{"formula": "gas-phase ion-pair formation e⁻ + Si(iPr)3 → Si(iPr)2⁻ + iPr⁺ + e⁻", "xc": "ωB97M-V//ωB97X-D3(BJ)", "remark": "not checked against measurements", "thermochemical reaction threshold ΔE(0 K) [eV]": 8.89}
{"formula": "gas-phase ion-pair process e⁻ + MgF(OH) → MgF⁺ + OH⁻ + e⁻", "xc": "PBE0-D3(BJ)//ωB97X-D3(BJ)", "remark": "not checked against measurements", "thermochemical reaction threshold ΔE(0 K) [eV]": 10.77}
{"formula": "the gas-phase dissociative ionization e⁻ + GaHI → GaH + I⁺ + 2 e⁻", "xc": "r2SCAN-D4//ωB97X-D3(BJ)", "remark": "not checked against measurements", "thermochemical reaction threshold ΔE(0 K) [eV]": 12.37}
{"formula": "the gas-phase ion-pair formation e⁻ + Ti(MeCp)Br3 → Ti(MeCp)Br2⁺ + Br⁻ + e⁻", "xc": "ωB97M-V//ωB97X-D3(BJ)", "remark": "not checked against measurements", "thermochemical reaction threshold ΔE(0 K) [eV]": 7.16}
{"formula": "gas-phase ion-pair formation e⁻ + Ru(EtCp)Me → Ru(EtCp)⁺ + CH3⁻ + e⁻", "xc": "ωB97M-V//ωB97X-D3(BJ)", "remark": "not checked against measurements", "thermochemical reaction threshold ΔE(0 K) [eV]": 8.44}
{"formula": "gas-phase dissociative electron attachment e⁻ + Ti(OMe)2 → Ti(OMe) + OCH3⁻", "xc": "CCSD(T)//ωB97X-D3(BJ)", "remark": "not checked against measurements; a ground state's spin is unsure", "thermochemical reaction threshold ΔE(0 K) [eV]": 3.73}
{"formula": "gas-phase ion-pair formation e⁻ + SeCl(OiPr) → Se(OiPr)⁺ + Cl⁻ + e⁻", "xc": "r2SCAN-D4//ωB97X-D3(BJ)", "remark": "not checked against measurements", "thermochemical reaction threshold ΔE(0 K) [eV]": 7.37}
{"formula": "dissociative (e,2e) ionization of gas-phase AlCl3(NH3) to NH3⁺ and neutral AlCl3", "xc": "CCSD(T)//ωB97X-D3(BJ)", "remark": "not checked against measurements", "thermochemical reaction threshold ΔE(0 K) [eV]": 11.71}
{"formula": "the gas-phase dissociative electron attachment e⁻ + HfCp(NH2) → HfCp + NH2⁻", "xc": "r2SCAN-D4//ωB97X-D3(BJ)", "remark": "not checked against measurements", "thermochemical reaction threshold ΔE(0 K) [eV]": 3.88}
{"formula": "electron-induced heterolytic cleavage GeHF → GeH⁺ + F⁻ in the gas phase", "xc": "CCSD(T)//ωB97X-D3(BJ)", "remark": "not checked against measurements", "thermochemical reaction threshold ΔE(0 K) [eV]": 9.71}
{"formula": "gas-phase ion-pair formation e⁻ + PhCN → C7H4N⁺ (SMILES N#Cc1[c]cccc1) + H⁻ + e⁻", "case": "parent molecule: benzonitrile", "xc": "PBE0-D3(BJ)//ωB97X-D3(BJ)", "remark": "not checked against measurements", "thermochemical reaction threshold ΔE(0 K) [eV]": 13.19}
{"formula": "electron-induced heterolytic cleavage CF2ClBr → CF2Cl⁺ + Br⁻ in the gas phase", "xc": "CCSD(T)//ωB97X-D3(BJ)", "remark": "not checked against measurements", "thermochemical reaction threshold ΔE(0 K) [eV]": 7.99}